PBEsol (partly with r2SCAN force constants) + T-matrix and Boltzmann transport gives Bi replacing Al in wurtzite AlN (neutral, 1e20 defects/cm³) (remark: the same calculation in r2SCAN missed its lab check) a ⟨τ_ph-def⁻¹⟩ at 2 THz of 420 ns⁻¹, a ⟨τ_ph-def⁻¹⟩ at 3 THz of 110 ns⁻¹, a ⟨τ_ph-def⁻¹⟩ at 4 THz of 66 ns⁻¹, a ⟨τ_ph-def⁻¹⟩ at 6 THz of 92 ns⁻¹, a ⟨τ_ph-def⁻¹⟩ at 8 THz of 130 ns⁻¹ and a ⟨τ_ph-def⁻¹⟩ at 12 THz of 110 ns⁻¹.
ωB97M(2)//PBE0-D3(BJ) predicts that the gas-phase reaction SnCl4 → SnCl3 + Cl has a bond-breaking enthalpy at 298 K of 352.1 kJ mol⁻¹.
B2GP-PLYP-D3(BJ)//ωB97X-D3(BJ) predicts that gaseous TeH(NEtMe) (name: (ethylmethylamido)hydridotellurium) (remark: not checked against measurements; the ion is at best metastable) has an adiabatic IP of 7.33 eV.
PBEsol predicts that randomly distributed substitutional Cl on N sites in ZrN (Fm-3m, no. 225) (5.8 per 100 lattice sites, or 12% of the N sites) has a DOS at E_F of 0.35 states/(eV atom).
r2SCAN with HSE06 band edges gives substitutional Rh in C (Fd-3m, no. 227) a most positive stable charge state of 1 e and a lowest stable defect charge state of -1 e.
r2SCAN+rVV10 gives near-interfacial V_O in an amorphous HfO₂/In₃GaZn₂O₈ bilayer, both layers amorphous (0.5 Å into the amorphous In3GaZn2O8 from interface 2, total charge 0, reaction: the O vacancy + H2 → 2 H on its cations) (remark: one path at one site in one model; may include a change elsewhere in the stack; a lower spin state wasn't relaxed; not checked against measurements) a transition-state energy relative to the isolated neutral site and gas-phase H₂ of 1.52 eV.
r2SCAN+rVV10 predicts that Pt_4 cluster adsorbed on Ru(0001) (lowest form found, unreacted with the surface) (remark: this method missed its lab check; a larger cell may hold a lower, longer shape) has an energy gain per atom on clustering of isolated adatoms (positive if clustering is favorable) of 0.28 eV, a binding energy of one atom to the rest of the adsorbed cluster, relative to an isolated adatom (positive if bound) of 0.26 eV, a formation energy per metal atom (reference: bulk metal) of 0.25 eV, an E_bind per atom, free-atom reference (positive = stable) of 5.86 eV and an E_2 + E_2 − E_N (adsorbed clusters, N the total number of atoms) of 0.62 eV.
r2SCAN predicts that an In atom (with a share of the trapped electrons; neighbours O at 2.22, 2.27, 2.31 and 2.62 Å; nearest metal Zn at 2.91 Å; 2.6 Å from the defect) at an O vacancy holding one H (charge -1; as H on metal; the missing O was bonded to 4 In; nearest metals In at 1.7 Å, In at 2.2 Å, In at 2.3 Å, In at 2.6 Å and In at 3.7 Å) in amorphous In-Ga-Zn oxide (In:Ga:Zn = 5:1:6) (remark: a learned potential made the glass; it may ionize in a larger cell; metals trap two of the electrons, and in HSE06 such forms are almost never as stable as charge +1) has a s-electron gain inside the atomic sphere vs. the same atom with no defect of 0.27.
PBEsol gives an Pt(110) substrate with a pseudomorphic Al coating (remark: the same calculation in r2SCAN+rVV10 missed its lab check on wetting; includes a change of the substrate itself) a ΔE_f (ML 1) per atom vs. unstrained bulk metal, negative for wetting of -2.46 eV, a layer 2 addition energy per atom, relative to the equilibrium bulk metal of 0.07 eV, a Δγ for the first monolayer, bulk-metal reference of -3.63 J/m^2, a monolayer binding energy per adatom, relative to atoms in vacuum, for the first ML (> 0 if bound) of 6.27 eV and an energy per atom to bury the first monolayer beneath the top substrate layer of 0.12 eV.
scalar-relativistic r2SCAN gives an isolated neutral Li–F atom pair (lowest electronic state found, classical scattering by the repulsive part of the potential, by centre-of-mass energy) (remark: not checked against measurements) a σ_MT(E = 100 eV) of 0.961 Å², a σ_MT(E = 300 eV) of 0.392 Å², a σ_MT(E = 1000 eV) of 0.135 Å² and a σ_MT(E = 3000 eV) of 0.0403 Å².
r2SCAN gives an In atom (bonded to 5 O and 1 H; to 6 O without the defect; 2.27 Å from the defect) at an O vacancy holding one H (charge -1; as H on metal; the missing O was bonded to 3 In and 1 Zn; nearest metals In at 2.2 Å, In at 2.2 Å, Zn at 2.3 Å, In at 2.3 Å and Ga at 3.2 Å) in amorphous In-Ga-Zn oxide (In:Ga:Zn = 4:2:3) (remark: such values missed their lab check, which had only other elements; a learned potential made the glass; it may ionize in a larger cell; metals trap two of the electrons, and in HSE06 such forms are almost never as stable as charge +1; the sign means little, as η is near 1) a ¹¹⁵In nuclear quadrupole coupling constant (C_Q) of -145 MHz and a quadrupolar asymmetry of 0.90.
LDA on rescaled PBEsol geometries gives an Al(501) slab (Fm-3m, no. 225) (unreconstructed, vicinal to (100)) (remark: not checked against measurements) a surface energy σ of 1.17 J/m^2. When Al (Fm-3m) is measured, the mean surface energy is 1.08 J/m² (solid at melting point).
rev-vdW-DF2 predicts that the AbBcA BaCcB → AbBcA CbAaC sliding pathway of bilayer α-In₂Se₃ with its four-coordinate sides on the outside (at +4% biaxial strain, sites lettered from the bottom, anions in capitals) (remark: not checked against measurements; rough, as the gap is nearly or fully closed; sensitive to the choice of valence shells; a change to the β form may be easier than sliding) has an interlayer slip barrier of 31.06 meV per unit cell and a sliding barrier per area ΔE/A of 2.015 meV/Å².
B3LYP-D4/C-PCM gives aqueous Si(NH2)(OH)2-N(SiH3)2 (before any attack on the bond shown by the dash) a silicon–nitrogen separation along the bond to the leaving group of 1.724 Å.
rev-vdW-DF2 gives the loss of the CH3CH(CH2)CH3 ligand from Al(CH3CH(CH2)CH3)Cl2* to form AlCl2* and CH3CH(CH2)CH3* on the Al-terminated (110) surface of Al3Ti (remark: this method missed its lab check; the saddle has no imaginary mode on a rigid slab) a forward barrier E_a,fwd, referenced to the adsorbed reactant of 0.45 eV and an E_TS − E(gas-phase reactant) of -1.46 eV.
r2SCAN with semicore states gives an O atom (bonded to 4 In at 2.09 to 2.36 Å) in amorphous In-Ga-Zn-O (In:Ga:Zn = 3:1:1) (defect-free, quenched sample 4) (remark: such values missed their lab check; a learned potential made the glass) a ¹⁷O quadrupolar coupling constant C_Q of 2.80 MHz.
RPBE//rev-vdW-DF2 gives the reaction CNH2* → NH2* + C* on Si-terminated NiSi2(111) (remark: not checked against measurements) a reaction energy E_rxn, non-interacting separate adsorbates of -0.12 eV.
optB88-vdW//rev-vdW-DF2 predicts that an adlayer of MoCp on Mo(111) (1.55 nm² cell) (remark: not checked against measurements) has an average formation energy per adsorbed species at 4.5 per square nanometre, referred to solid molybdenum and the gases CH₄ and H₂ of 4.47 eV.
ωB97M-V without VV10//ωB97X-D3(BJ) gives gaseous Bi(SiH3)3 (name: tris(silyl)bismuth) (remark: not checked against measurements) an isotropic static electronic polarizability of 21.2 Å³.
detailed balance with unit sticking on r2SCAN+rVV10//rev-vdW-DF2 gives the CoO/Co(0001) adsorption system (remark: the same calculation in rev-vdW-DF2 missed its lab check on binding energies) a log10 of the thermal desorption rate constant k_des in s⁻¹ at 200 °C of -35.3, a log10 of the thermal desorption rate constant k_des in s⁻¹ at 300 °C of -26.2 and a log10 of the thermal desorption rate constant k_des in s⁻¹ at 400 °C of -19.8.
a collision-limit estimate on r2SCAN-D4//PBE0-D3(BJ) with Lindemann falloff predicts that the gas-phase reaction Mo(PhEt)2 → Mo(PhEt) + PhEt (PhEt: ethylbenzene) (remark: not checked against measurements) has a log10 of the upper-bound first-order rate constant (s⁻¹) at 300 °C under 100 Pa of N₂ of -11.5.
PBEsol on HSE06 geometries predicts that the complex formed by F replacing O and an Al vacancy in alpha-Al₂O₃ (R-3c, no. 167) (charge -1, spin 1/2, about C1 symmetry, nucleus: O with 3 Al at 1.76 to 1.84 Å, 3.13 Å from the atom with the most spin) has an isotropic hyperfine interaction with the oxygen-17 nucleus of -8.36 MHz, an electron–nuclear dipolar coupling constant T for ¹⁷O (A∥ = A_iso + 2T) of -13.8 MHz, a ¹⁷O C_Q of 0.95 MHz and a Voronoi spin population of the atom of 0.090 electrons.
CCSD(T)//PBE0-D3(BJ) predicts that the gas-phase reaction Al(C2H5)2I → Al(C2H5)(CH2)I + CH3 (remark: not checked against measurements) has a molar reaction enthalpy at 298 K of 340.9 kJ mol⁻¹.
HSE06 gives Zr replacing Al in ordered In₀.₁₂₅Al₀.₈₇₅N (Cm, no. 8) (an ordered alloy, on the 4b site with 4 N neighbours at a mean 1.90 Å) a shortest Zr–N bond length, q = +1 of 2.03 Å, a Zr off-site displacement, q = +1 of 0.08 Å, a shortest Zr–N bond length, q = 0 of 2.05 Å and a Zr off-site displacement, q = 0 of 0.22 Å.
HISS predicts that Cl_O in amorphous In-Ga-Zn-O (In:Ga:Zn = 1:3:6) (at an O site originally bonded to In at 2.12 Å, Zn at 2.15 Å, In at 2.29 Å, In at 2.41 Å) (remark: a learned potential made the glass; not checked against measurements; one site in one model; includes a lasting rearrangement of the glass) has a V_O filling energy per ½Cl₂ (charge 0 vacant, +1 occupied, ε_F at the CBM, negative if energy is released) of -2.72 eV and a V_O filling energy per ½Cl₂ (charge +2 vacant, +1 occupied, ε_F at the CBM, negative if energy is released) of -3.02 eV.
PBEsol + transition-state theory with r2SCAN vibrations predicts that CaSi (Cmcm, no. 63) (stoichiometric crystal) (remark: the same calculation in r2SCAN missed its lab check on diffusion in compounds; a lower path may exist) has a local Arrhenius slope −k_B ∂ln D/∂(1/T) at 300 °C for net-transport, non-tracer D of Si along c of 2.14 eV, a log₁₀ of the c-axis Si diffusivity for net mass transport (not the tracer diffusivity) in cm²/s at 100 °C of -30.4, a log₁₀ of the c-axis Si diffusivity for net mass transport (not the tracer diffusivity) in cm²/s at 300 °C of -20.4 and a log₁₀ of the c-axis Si diffusivity for net mass transport (not the tracer diffusivity) in cm²/s at 400 °C of -17.6.
B2GP-PLYP-D3(BJ)//ωB97X-D3(BJ) gives the gas-phase dissociation SiF2(OtBu) → SiF(OtBu) + F (remark: not checked against measurements) a bond dissociation energy at 0 K of 4.53 eV.
rev-vdW-DF2//r2SCAN+rVV10 predicts that the reaction [C2H3O2]* + Ru(chd)(CO)3 → [C2H3O2]Ru(chd)(CO)2* + CO (Ru(chd)(CO)3 = tricarbonyl(1,3-cyclohexadiene)ruthenium) at a full inhibitor layer of acetic acid (bound by AcOH + OH* → C2H3O2* + H2O; 0.7 per nm²) on methylated amorphous SiO₂ with 2.8 Si-CH₃/nm² and 1.4 OH/nm² (model of SiOCH) (1.45 nm² cell) (remark: not checked against measurements; one patch of a glass that a learned potential made; the slab may have a lower form) has a ΔE, separated reactants → adsorbed products of 1.09 eV and a net reaction energy with reactants and products at infinite separation of 1.20 eV.
ωB97M-V//ωB97X-D3(BJ) gives Co(CO)₃ + N₂O → CoO(CO)₃ + N₂ (O transfer, gas phase) (remark: this method missed its lab check on activation energies; spin-contaminated) a transition-state enthalpy at 298 K (relative to the separated reactants, doublet path, step 2 of 2) of 68.6 kJ/mol.
CCSD(T)//ωB97X-D3(BJ) predicts that bond scission in a free MgF(OH) molecule to form MgF and OH (remark: not checked against measurements) has a bond dissociation energy at 0 K of 4.71 eV.
ωB97M-V//ωB97X-D3(BJ) gives the dissociation of gaseous CH₂FCH₂F into two CH₂F fragments (parent molecule: 1,2-difluoroethane) (remark: not checked against measurements) a bond dissociation energy at 0 K of 3.93 eV.
rev-vdW-DF2//r2SCAN+rVV10 gives the reaction [C3H7O]* + HfCp(NMe2)3 → NMe2* + [C3H7O]Hf(C5H5)(NMe2)2 (HfCp(NMe2)3 = (cyclopentadienyl)tris(dimethylamido)hafnium) at a full inhibitor layer of isopropanol (bound by iPrOH → C3H7O* + ½ H2; 4.0 per nm²) on W (110), bare (1.48 nm² cell) (remark: not checked against measurements; a structure isn't fully relaxed; an inhibitor lifts off the surface, over an unknown barrier; from a constrained structure, not a true saddle; the true top may be higher) an E_TS − E(separated reactants) of 1.85 eV and an activation barrier from the adsorbed state of 2.52 eV.